Relaxed structures from a DFT study of interstitial Na in Ga3AlP4 (P-43m)

They can include metastable forms and reference structures, such as a clean host or a free molecule. Learned potentials proposed many of the starting structures, and made any amorphous part.

A periodic cell (Al6Ga18NaP24, charge +1), relaxed in r2SCAN:
49
Lattice="-5.4595 -5.4595 5.4595 -5.4595 5.4595 5.4595 -5.4595 0 -10.9189" pbc="T T T"
P -6.835 -1.351 -9.533
P -6.84 1.38 -6.819
Ga -8.321 -2.615 -5.566
Ga -8.214 2.738 -5.462
Al -5.483 0.036 -5.44
P -9.597 -4.101 -4.096
P -6.837 -1.331 -4.088
P -9.569 1.379 -4.086
Ga -10.959 -2.733 -2.748
Ga -8.193 0.032 -2.732
Ga -2.718 0.036 -2.731
Ga -10.951 2.719 -2.731
Ga -5.354 -2.609 -2.605
P -9.51 -1.421 -1.424
P -12.309 1.359 -1.368
P -6.838 1.381 -1.357
P -6.824 -4.1 -1.33
P -4.042 -1.283 -1.285
P -9.628 4.034 -1.286
Al -10.833 -0.102 -0.097
Ga -8.188 -2.738 0.02
Al -5.486 0.04 0.033
Al -0.027 -0.006 -0.008
Ga -8.181 2.72 0.04
P -9.566 -4.08 1.378
P -12.296 -1.373 1.369
P -6.848 -1.349 1.365
Na -12.316 1.402 1.399
P -9.557 1.357 1.383
P -4.109 1.399 1.372
P -6.834 4.106 1.384
Ga -10.924 -2.719 2.746
Ga -5.495 -2.726 2.712
Ga -2.737 0.041 2.714
Ga -5.474 2.74 2.745
Ga -13.77 -0.111 2.845
Ga -8.199 -0.002 2.755
P -4.174 -1.286 4.035
P -6.831 -4.072 4.104
P -9.565 -1.358 4.104
P -6.848 1.386 4.103
P -4.116 4.1 4.102
Ga -8.204 -2.715 5.461
Al -10.915 -0.006 5.482
Al -5.498 0.036 5.477
Ga -8.184 2.73 5.497
P -6.843 -1.351 6.824
P -9.567 1.376 6.84
Ga -8.219 -0.008 8.193

A periodic cell (Al6Ga18NaP24, charge +1), relaxed in r2SCAN:
49
Lattice="-5.4595 -5.4595 5.4595 -5.4595 5.4595 5.4595 -5.4595 0 -10.9189" pbc="T T T"
P -6.851 1.362 -6.834
Ga -8.198 -2.72 -5.547
Al -5.408 0.057 -5.518
Ga -8.201 2.731 -5.471
P -9.617 -4.154 -4.159
P -6.761 -1.299 -4.157
P -9.567 1.381 -4.109
P -4.092 1.362 -4.075
Ga -11.007 -2.719 -2.742
Na -8.186 -2.732 -2.731
Ga -2.719 -0.004 -2.729
Ga -8.187 0.088 -2.732
Ga -10.927 2.732 -2.74
P -12.285 1.361 -1.386
P -6.809 1.38 -1.352
P -9.556 4.066 -1.36
P -4.07 -1.351 -1.344
P -9.615 -1.301 -1.306
Al -5.453 0.002 0.002
Ga -8.176 2.73 0.01
Ga -8.18 -2.719 0.085
Al -10.967 0.055 0.055
P -12.28 -1.393 1.359
P -1.379 -1.375 1.367
P -6.805 -1.347 1.384
P -9.526 1.361 1.373
P -4.094 1.366 1.357
P -6.824 4.08 1.383
Ga -10.91 -2.727 2.74
Ga -5.458 -2.736 2.728
Ga -13.648 -0.083 2.729
Ga -8.175 -0.001 2.749
Ga -2.741 -0.001 2.71
Ga -10.829 2.741 2.738
Ga -5.458 2.71 2.728
P -6.829 -4.091 4.081
P -9.538 -1.374 4.09
P -4.113 -1.347 4.074
P -6.821 1.366 4.1
P -4.093 4.081 4.075
P -12.219 1.306 4.158
Al -5.512 5.402 5.402
Ga -8.191 -2.744 5.451
Al -10.865 -0.058 5.516
Al -5.464 0.003 5.457
Ga -8.185 2.716 5.465
P -6.847 -1.352 6.801
P -9.546 1.368 6.835
Ga -8.197 -0.004 8.186

A periodic cell (Al12Ga36NaP48, charge +1), relaxed in r2SCAN:
97
Lattice="5.4595 10.9189 5.4595 5.4595 5.4595 -10.9189 -5.4595 10.9189 -5.4595" pbc="T T T"
P 1.338 17.734 -15.018
Ga 2.616 16.26 -13.53
P 4.09 12.283 -12.285
P 4.099 17.735 -12.252
P 4.093 23.2 -12.279
P 1.297 14.937 -12.215
Al 5.44 10.931 -10.907
Ga 2.741 13.616 -10.887
Al -0.02 16.378 -10.889
Al 5.468 16.358 -10.901
Ga 2.719 19.109 -10.906
Al 5.441 21.852 -10.89
P 4.099 9.541 -9.561
P 6.82 12.28 -9.556
P 1.359 17.74 -9.551
P 1.356 12.268 -9.547
P -1.376 15.002 -9.545
P 4.089 15.007 -9.545
P 6.821 17.737 -9.55
P 4.086 20.468 -9.548
P 6.823 23.205 -9.548
Ga 5.457 8.19 -8.178
Ga 2.76 10.923 -8.209
Ga 8.18 10.926 -8.178
Ga 0.006 13.647 -8.186
Ga 5.461 13.642 -8.186
Ga 2.728 16.377 -8.186
Ga 8.187 16.366 -8.189
Ga -0.002 19.101 -8.183
Ga 5.455 19.101 -8.187
Ga 2.719 21.83 -8.186
Ga 8.181 21.832 -8.182
Ga 5.423 24.532 -8.193
P 1.437 9.479 -6.896
P 4.104 6.807 -6.826
P 6.823 9.553 -6.821
P -1.363 12.271 -6.829
P 4.099 12.279 -6.822
P 1.366 15.01 -6.823
P 6.824 15.005 -6.828
P 4.096 17.734 -6.824
P 9.551 17.733 -6.826
P 1.362 20.464 -6.825
P 6.82 20.466 -6.825
P 4.081 23.184 -6.812
Al 0.113 10.798 -5.57
Ga -2.844 13.757 -5.572
Al 5.459 10.912 -5.455
Ga 2.734 13.646 -5.465
Ga 8.181 13.639 -5.457
Al 0.009 16.38 -5.464
Al 5.46 16.364 -5.467
Al 10.904 16.357 -5.466
Ga 2.731 19.099 -5.466
Ga 8.187 19.1 -5.467
Al 5.457 21.822 -5.459
Ga 2.757 8.158 -5.448
P 1.357 6.824 -4.104
P -1.364 9.543 -4.096
P 4.096 9.547 -4.094
Na -1.381 12.301 -4.071
P 1.373 12.272 -4.096
P 6.817 12.278 -4.094
P -1.367 15.033 -4.092
P 4.095 15.006 -4.099
P 9.546 15.005 -4.092
P 1.364 17.744 -4.097
P 6.829 17.726 -4.111
P 4.091 20.464 -4.097
Ga 5.454 19.075 -2.762
Ga 2.74 5.479 -2.748
Ga 0.007 8.181 -2.721
Ga 2.74 10.905 -2.72
Ga 5.457 13.641 -2.73
Ga 2.758 16.399 -2.747
Ga 8.186 16.37 -2.729
Ga -0.004 19.1 -2.729
Ga 2.722 21.823 -2.737
Ga 0.118 13.757 -2.61
P 1.296 4.151 -1.436
P 4.093 6.821 -1.36
P 1.364 9.551 -1.364
P 4.1 12.275 -1.362
P 6.823 15.006 -1.369
P 4.105 17.744 -1.361
P 1.361 20.468 -1.368
P 1.436 15.078 -1.296
Ga 2.728 8.184 0.003
Al 5.458 10.9 0
Ga 2.753 13.623 0.026
Ga 8.181 13.641 0.001
Al 5.464 16.365 -0.005
Ga 2.721 19.099 -0.008
P 4.092 9.546 1.366
P 6.818 12.274 1.36
P 4.09 15.019 1.366
Ga 5.431 13.622 2.704

A periodic cell (Al6Ga18NaP24, charge +1), relaxed in r2SCAN:
49
Lattice="-5.4595 -5.4595 5.4595 -5.4595 5.4595 5.4595 -5.4595 0 -10.9189" pbc="T T T"
P -6.823 1.339 -6.833
Ga -8.187 -2.653 -5.462
Al -5.452 0.001 -5.456
Ga -8.183 2.656 -5.459
P -6.808 -1.354 -4.086
P -9.552 1.341 -4.091
P -9.624 -4.035 -4.039
Ga -10.863 2.791 -2.792
Ga -10.971 -2.67 -2.673
Ga -8.17 0.001 -2.726
Ga -2.731 -0.013 -2.739
Ga -5.396 2.665 -2.673
P -9.518 -1.371 -1.364
P -4.093 -1.364 -1.374
P -12.207 1.425 -1.425
P -9.547 4.093 -1.351
P -6.802 -4.079 -1.35
P -6.822 1.35 -1.35
Ga -8.171 -2.733 0.015
Na -13.644 -0.002 0
Al -10.816 0.009 0.007
Al -5.455 -0.018 -0.003
Al -0.095 0.009 -0.013
Ga -8.177 2.726 -0.002
P -4.09 1.351 1.346
P -9.537 -4.107 1.355
P -12.205 -1.423 1.423
P -6.819 -1.364 1.368
P -1.395 -1.37 1.356
P -9.524 1.381 1.388
P -6.83 4.096 1.352
Ga -5.463 -2.726 2.725
Ga -8.183 -0.015 2.735
Ga -2.743 -0.001 2.72
Ga -10.91 2.733 2.73
Ga -5.515 2.667 2.669
Ga -13.635 0.01 2.805
P -4.166 4.036 4.035
P -6.848 -4.078 4.068
P -9.545 -1.362 4.105
P -4.107 -1.352 4.082
P -6.838 1.354 4.098
Ga -8.202 2.727 5.44
Ga -8.195 -2.733 5.456
Al -10.917 -0.008 5.459
Al -5.464 0.003 5.451
P -6.827 -1.365 6.806
P -9.571 1.381 6.806
Ga -8.197 0.012 8.112

A periodic cell (Al6Ga18NaP24, net moment 1 μB), relaxed in HSE06:
49
Lattice="-5.4595 -5.4595 5.4595 -5.4595 5.4595 5.4595 -5.4595 0 -10.9189" pbc="T T T"
P -6.834 -1.352 -9.537
P -6.838 1.379 -6.815
Ga -8.32 -2.601 -5.567
Ga -8.215 2.745 -5.461
Al -5.484 0.027 -5.438
P -9.589 -4.101 -4.096
P -6.836 -1.328 -4.089
P -9.568 1.378 -4.086
P -4.108 1.377 -4.084
Ga -10.957 -2.73 -2.75
Ga -8.193 0.021 -2.734
Ga -2.718 0.04 -2.733
Ga -10.956 2.722 -2.73
Ga -5.358 -2.598 -2.605
P -9.511 -1.418 -1.423
P -12.308 1.355 -1.363
P -6.839 1.38 -1.36
P -6.826 -4.103 -1.336
P -4.041 -1.28 -1.283
P -9.635 4.035 -1.279
Al -10.832 -0.112 -0.093
Ga -8.185 -2.733 0.019
Al -5.491 0.043 0.026
Al -0.018 0 0.001
Ga -8.181 2.724 0.042
P -12.296 -1.367 1.371
P -6.844 -1.348 1.363
Na -12.318 1.398 1.396
P -9.562 1.357 1.382
P -4.114 1.398 1.37
P -6.83 4.105 1.382
Ga -10.922 -2.713 2.747
Ga -5.493 -2.735 2.711
Ga -2.732 0.046 2.714
Ga -5.475 2.732 2.748
Ga -13.771 -0.128 2.847
Ga -8.204 0.001 2.75
P -4.177 -1.28 4.032
P -6.826 -4.073 4.108
P -9.565 -1.358 4.108
P -6.848 1.383 4.106
P -4.118 4.101 4.104
Ga -8.204 -2.725 5.46
Al -10.923 -0.003 5.474
Al -5.493 0.039 5.483
Ga -8.186 2.72 5.496
P -6.842 -1.352 6.822
P -9.571 1.372 6.836
Ga -8.215 -0.004 8.196

A periodic cell (Al6Ga18NaP24, charge +1), relaxed in DD-RSH-CAM with forces of up to 0.11 eV/Å left:
49
Lattice="-5.4595 -5.4595 5.4595 -5.4595 5.4595 5.4595 -5.4595 0 -10.9189" pbc="T T T"
P -6.823 -1.346 -9.541
P -6.841 1.376 -6.811
Ga -8.328 -2.608 -5.579
Ga -8.209 2.742 -5.453
Al -5.497 0.032 -5.43
P -9.577 -4.1 -4.097
P -6.837 -1.352 -4.088
P -9.574 1.374 -4.092
P -4.113 1.372 -4.085
Ga -10.958 -2.741 -2.751
Ga -8.187 0.032 -2.739
Ga -2.71 0.041 -2.732
Ga -10.957 2.712 -2.73
Ga -5.346 -2.605 -2.597
P -9.499 -1.431 -1.434
P -6.831 1.376 -1.355
P -6.827 -4.102 -1.346
P -4.033 -1.269 -1.274
P -12.303 1.351 -1.349
P -9.65 4.027 -1.267
Al -10.82 -0.11 -0.102
Ga -8.184 -2.743 0.023
Al -5.483 0.043 0.036
Al -0.015 0.003 -0.002
Ga -8.183 2.713 0.039
P -12.29 -1.355 1.368
P -6.844 -1.342 1.362
Na -12.314 1.395 1.394
P -9.572 1.356 1.38
P -4.114 1.4 1.372
P -6.833 4.107 1.374
Ga -10.926 -2.717 2.743
Ga -5.496 -2.728 2.708
Ga -2.732 0.041 2.707
Ga -5.474 2.749 2.748
Ga -8.206 -0.002 2.753
Ga -13.78 -0.123 2.854
P -4.19 -1.266 4.029
P -6.822 -4.074 4.113
P -9.575 -1.352 4.109
P -6.848 1.383 4.1
P -4.112 4.106 4.112
Ga -8.205 -2.713 5.46
Al -10.926 -0.001 5.475
Al -5.509 0.04 5.48
Ga -8.181 2.729 5.5
P -6.844 -1.349 6.827
P -9.573 1.367 6.829
Ga -8.218 -0.002 8.196

A periodic cell (Al6Ga18NaP24, net moment 1 μB), relaxed in DD-RSH-CAM:
49
Lattice="-5.4595 -5.4595 5.4595 -5.4595 5.4595 5.4595 -5.4595 0 -10.9189" pbc="T T T"
P -6.83 -1.347 -9.54
P -6.834 1.377 -6.809
Ga -8.323 -2.6 -5.572
Ga -8.215 2.747 -5.461
Al -5.487 0.024 -5.435
P -9.583 -4.102 -4.097
P -6.834 -1.337 -4.091
P -9.569 1.377 -4.087
P -4.113 1.376 -4.088
Ga -10.957 -2.732 -2.753
Ga -8.191 0.017 -2.736
Ga -2.717 0.042 -2.735
Ga -10.958 2.721 -2.731
Ga -5.353 -2.596 -2.602
P -9.511 -1.421 -1.423
P -12.304 1.353 -1.355
P -6.838 1.378 -1.359
P -4.04 -1.272 -1.276
P -9.642 4.031 -1.272
Al -10.831 -0.114 -0.094
Ga -8.182 -2.734 0.019
Al -5.493 0.045 0.026
Al -0.014 0.003 0.003
Ga -8.18 2.723 0.044
P -12.294 -1.362 1.368
P -6.842 -1.344 1.361
Na -12.318 1.395 1.396
P -9.57 1.355 1.378
P -4.117 1.396 1.368
P -6.827 4.11 1.379
Ga -10.922 -2.711 2.747
Ga -5.494 -2.737 2.71
Ga -8.206 0.002 2.748
Ga -2.73 0.049 2.714
Ga -5.475 2.732 2.749
Ga -13.774 -0.134 2.849
P -4.184 -1.272 4.03
P -6.823 -4.077 4.113
P -9.568 -1.354 4.111
P -12.284 1.355 4.117
P -6.847 1.38 4.107
P -4.121 4.105 4.106
Ga -8.204 -2.726 5.46
Al -10.926 0 5.47
Al -5.494 0.042 5.484
Ga -8.185 2.719 5.497
P -6.84 -1.348 6.819
P -9.574 1.367 6.833
Ga -8.214 -0.002 8.198

A periodic cell (Al6Ga18NaP24, charge +1), relaxed in HSE06:
49
Lattice="-5.4595 -5.4595 5.4595 -5.4595 5.4595 5.4595 -5.4595 0 -10.9189" pbc="T T T"
P -6.828 -1.35 -9.54
P -6.845 1.379 -6.816
Ga -8.326 -2.609 -5.576
Ga -8.21 2.74 -5.455
Al -5.494 0.035 -5.433
P -9.585 -4.097 -4.095
P -6.84 -1.345 -4.085
P -9.572 1.377 -4.09
P -4.108 1.375 -4.082
Ga -10.959 -2.738 -2.749
Ga -8.188 0.036 -2.737
Ga -2.71 0.039 -2.731
Ga -10.955 2.715 -2.732
Ga -5.349 -2.607 -2.597
P -9.498 -1.429 -1.434
P -12.305 1.354 -1.358
P -6.833 1.379 -1.356
P -6.831 -4.099 -1.339
P -4.033 -1.276 -1.281
P -9.644 4.029 -1.274
Al -10.821 -0.109 -0.101
Ga -8.186 -2.739 0.025
Al -5.482 0.041 0.035
Al -0.018 0.001 -0.005
Ga -8.184 2.715 0.037
P -12.293 -1.364 1.37
P -6.845 -1.344 1.366
Na -12.315 1.396 1.395
P -9.564 1.359 1.383
P -4.11 1.401 1.374
P -6.836 4.103 1.378
Ga -10.924 -2.719 2.743
Ga -5.495 -2.727 2.709
Ga -2.733 0.039 2.708
Ga -5.473 2.747 2.747
Ga -8.204 -0.002 2.754
Ga -13.779 -0.12 2.852
P -4.184 -1.273 4.031
P -6.826 -4.071 4.108
P -9.572 -1.356 4.107
P -6.849 1.386 4.098
P -4.11 4.102 4.108
Ga -8.206 -2.714 5.46
Al -10.924 -0.003 5.478
Al -5.508 0.038 5.48
Ga -8.182 2.729 5.498
P -6.847 -1.352 6.829
P -9.57 1.371 6.833
Ga -8.219 -0.003 8.194

A periodic cell (Al6Ga18NaP24, atomic moments summing to 0.2 μB), relaxed in HSE06:
49
Lattice="-5.4595 -5.4595 5.4595 -5.4595 5.4595 5.4595 -5.4595 0 -10.9189" pbc="T T T"
P -6.834 -1.351 -9.537
P -6.837 1.379 -6.815
Ga -8.321 -2.6 -5.567
Ga -8.215 2.744 -5.461
Al -5.484 0.028 -5.438
P -9.591 -4.101 -4.096
P -6.836 -1.326 -4.088
P -9.568 1.378 -4.086
P -4.107 1.377 -4.084
Ga -10.957 -2.729 -2.75
Ga -8.193 0.022 -2.733
Ga -2.717 0.04 -2.733
Ga -10.956 2.723 -2.732
Ga -5.357 -2.598 -2.604
P -9.511 -1.417 -1.422
P -12.308 1.355 -1.364
P -6.84 1.38 -1.359
P -6.826 -4.103 -1.334
P -4.04 -1.281 -1.282
P -9.636 4.035 -1.28
Al -10.832 -0.112 -0.092
Ga -8.185 -2.732 0.019
Al -5.49 0.043 0.025
Al -0.018 -0.001 0
Ga -8.182 2.725 0.041
P -12.296 -1.368 1.372
P -6.844 -1.348 1.362
Na -12.319 1.398 1.396
P -9.561 1.356 1.382
P -4.114 1.398 1.37
P -6.831 4.105 1.382
Ga -10.922 -2.714 2.747
Ga -5.494 -2.734 2.71
Ga -2.732 0.046 2.714
Ga -5.474 2.732 2.747
Ga -13.772 -0.128 2.847
Ga -8.203 0.001 2.751
P -4.177 -1.28 4.032
P -6.826 -4.072 4.108
P -9.565 -1.358 4.108
P -6.847 1.383 4.106
P -4.118 4.101 4.104
Ga -8.204 -2.725 5.46
Al -10.923 -0.003 5.474
Al -5.493 0.039 5.483
Ga -8.185 2.72 5.496
P -6.842 -1.352 6.822
P -9.571 1.372 6.836
Ga -8.215 -0.004 8.196

A periodic cell (Al6Ga18NaP24, charge +1), relaxed in DD-RSH-CAM with forces of up to 0.12 eV/Å left:
49
Lattice="-5.4595 -5.4595 5.4595 -5.4595 5.4595 5.4595 -5.4595 0 -10.9189" pbc="T T T"
P -6.832 1.414 -6.794
Ga -8.303 -2.596 -5.619
Al -5.511 0.019 -5.439
Ga -8.206 2.812 -5.448
P -9.597 -4.094 -4.125
P -12.279 -1.338 -4.074
P -6.842 -1.333 -4.082
P -9.566 1.403 -4.107
P -4.133 1.363 -4.095
Ga -10.924 -2.731 -2.738
Ga -8.192 0.084 -2.737
Ga -2.716 0.088 -2.723
Ga -10.942 2.73 -2.732
Ga -5.468 2.733 -2.722
Ga -5.28 -2.598 -2.632
P -9.491 -1.407 -1.414
P -12.301 1.344 -1.366
P -6.808 1.361 -1.351
P -4.012 -1.278 -1.268
P -9.634 4.037 -1.271
Al -10.848 -0.114 -0.088
Ga -8.186 -2.801 0.002
Al -5.475 0.014 0.043
Al -0.061 -0.007 0.009
Ga -8.197 2.656 0.024
P -6.838 -1.394 1.345
P -4.111 1.417 1.349
P -1.402 -1.363 1.384
P -12.301 -1.335 1.398
P -9.562 1.314 1.38
Na -12.341 1.431 1.415
P -6.872 4.095 1.379
Ga -5.463 -2.724 2.722
Ga -8.198 -0.083 2.737
Ga -2.724 0.105 2.715
Ga -5.484 2.734 2.734
Ga -13.795 -0.053 2.87
P -4.172 -1.242 4.025
P -6.824 -4.042 4.124
P -9.592 -1.361 4.11
P -6.848 1.338 4.079
P -12.25 1.359 4.112
P -4.154 4.103 4.116
Ga -8.193 -2.65 5.469
Al -10.947 -0.029 5.491
Al -5.495 0.044 5.485
Ga -8.191 2.653 5.484
P -9.582 1.328 6.843
Ga -8.228 -0.049 8.215

A periodic cell (Al6Ga18NaP24, atomic moments summing to 0.2 μB), relaxed in DD-RSH-CAM with forces of up to 0.30 eV/Å left:
49
Lattice="-5.4595 -5.4595 5.4595 -5.4595 5.4595 5.4595 -5.4595 0 -10.9189" pbc="T T T"
P -6.831 1.414 -6.794
Ga -8.303 -2.589 -5.626
Ga -8.199 2.832 -5.452
Al -10.945 0.046 -5.428
Al -5.52 0.01 -5.443
P -9.601 -4.085 -4.123
P -12.277 -1.341 -4.082
P -6.846 -1.334 -4.082
P -9.559 1.409 -4.109
P -4.139 1.359 -4.096
Ga -10.926 -2.72 -2.732
Ga -8.193 0.081 -2.74
Ga -2.714 0.097 -2.724
Ga -10.938 2.74 -2.73
Ga -5.467 2.736 -2.724
Ga -5.271 -2.607 -2.64
P -9.486 -1.404 -1.409
P -12.297 1.339 -1.372
P -6.803 1.362 -1.355
P -4.008 -1.284 -1.272
P -9.632 4.037 -1.259
Al -10.861 -0.125 -0.098
Ga -8.187 -2.813 0.006
Al -5.475 0.017 0.034
Al -0.057 -0.002 0.022
Ga -8.19 2.644 0.029
P -6.83 -1.403 1.336
P -1.403 -1.361 1.383
P -12.313 -1.32 1.41
P -9.564 1.303 1.376
Na -12.346 1.427 1.412
P -4.118 1.414 1.352
P -6.866 4.091 1.378
Ga -5.465 -2.733 2.721
Ga -8.189 -0.087 2.731
Ga -2.722 0.103 2.716
Ga -5.481 2.731 2.739
Ga -13.813 -0.04 2.877
P -4.177 -1.237 4.022
P -6.829 -4.038 4.133
P -9.597 -1.355 4.11
P -6.843 1.335 4.078
P -12.247 1.366 4.111
P -4.157 4.114 4.119
Ga -8.214 -2.659 5.475
Al -10.95 -0.012 5.491
Ga -8.188 2.638 5.481
P -9.576 1.326 6.85
Ga -8.215 -0.065 8.213
